Calculated properties

Task: estimate the RPBE//r2SCAN+rVV10 result for the reaction O-GaMe2* + O3 → O-GaMe(CH2-OOOH)* (oxidant's insertion; following O-H* + GaMe3 → O-GaMe2* + CH4; the grafted Ga is bonded to one O and one OH of the surface) on silanol-terminated SiO2(101) in the α-cristobalite structure, αOH = 4.9 OH/nm² (single silanols only) (1.63 nm² slab cell) (remark: not checked against measurements; an electron probably moves on adsorption; one determinant describes ozone poorly; the surface has already gained unpaired spins).
Answer: transition-state energy relative to the adsorbed state 1.07 eV

Q: What does DFT (r2SCAN) give for a Ga atom (neighbours O at 1.80, 1.81 and 1.90 Å; nearest metal Ga at 2.83 Å; 1.53 Å from the defect) with the most spin in its sphere at an O vacancy (charge +1; the missing O was bonded to 1 In and 2 Ga; nearest metals Ga at 1.5 Å, Ga at 1.7 Å, In at 2.4 Å, In at 3.4 Å and In at 3.7 Å) in amorphous InGaZnO4 cooled from the melt at 270 K/ps (remark: a learned potential made the glass; this form is never the stable one in HSE06)?
A: The s-projected atomic spin population (PAW sphere) is 0.065 electrons, the α minus β p-electron population in the atom's PAW sphere is 0.087 electrons and the local d spin magnetization in the PAW sphere is 0.008 electrons.

Q: What does r2SCAN+rVV10 give for HfCl4 adsorbed on bare zinc-blende ZnS(110) (coverage 0.82 per nm², intact) (remark: this method missed its lab check)?
A: The E_ads (negative for stable adsorption) is -1.32 eV.

Task: estimate the r2SCAN+rVV10 on rescaled rev-vdW-DF2 geometries result for substitutional Sb at a top-layer Si site of the Si-terminated tetragonal MoSi2(112) surface (remark: the same calculation in rev-vdW-DF2 missed its lab check on pure metals).
Answer: reaction energy of Sb-for-Si substitution by SbH3 gas, with 3/2 H2(g) and solid Si as by-products -2.16 eV and seg. energy (ref. like site at depth 4.4 Å, negative favors this site) -2.63 eV

Q: What does ωB97M-V//ωB97X-D3(BJ) give for the reaction GeFI3(g) → GeI3(g) + F(g) (remark: not checked against measurements)?
A: The BDE(0 K) is 4.78 eV.

Q: What does LAK on r2SCAN geometries give for an O atom (bonded to 2 In and 2 Zn; 3.65 Å from the defect) at interstitial H (charge -1; as a hydroxyl; nearest metals Zn at 2.6 Å, In at 2.7 Å, In at 2.8 Å, Zn at 2.9 Å and Zn at 2.9 Å) in amorphous In-Zn oxide (In:Zn = 1:3) (remark: such values missed their lab check; a learned potential made the glass; it may ionize in a larger cell; metals trap two of the electrons, and in HSE06 such forms are almost never as stable as charge +1)?
A: The ¹⁷O quadrupole coupling C_Q (eQV_zz/h) is 3.68 MHz.

Q: What does transition-state theory with Eckart tunneling on ωB97M-V//ωB97X-D3(BJ) give for the gas-phase reaction CoCp2 + Si(OH)(NH2)3 → Co(OSi(NH2)3)Cp + CpH (second reactant: a molecular model of a silanol on nitride; surface modeled: silicon nitride) (remark: not checked against measurements; another of the model's groups binds in the highest saddle, which may lie too low; needs a change of spin, so may be far slower)?
A: The base-10 logarithm of the bimolecular rate constant in cm³/(molecule·s) at 100 °C for the quartet pathway in the high-pressure limit is -21.6, the base-10 logarithm of the bimolecular rate constant in cm³/(molecule·s) at 200 °C for the quartet pathway in the high-pressure limit is -20.2, the base-10 logarithm of the bimolecular rate constant in cm³/(molecule·s) at 300 °C for the quartet pathway in the high-pressure limit is -19.3 and the base-10 logarithm of the bimolecular rate constant in cm³/(molecule·s) at 400 °C for the quartet pathway in the high-pressure limit is -18.6.

Q: What does optB88-vdW//rev-vdW-DF2 give for CO-precovered (3.6 nm⁻²), Si-terminated CoSi2(111) with adsorbed SiH3SiH2 (simulation cell of 1.12 nm² in the surface plane) (remark: the same calculation in rev-vdW-DF2 missed its lab check on clean surfaces; a bond is so stretched that an adsorbate may be little more than its pieces)?
A: The shift in adsorption energy vs. the clean surface (positive if weaker) is 0.43 eV.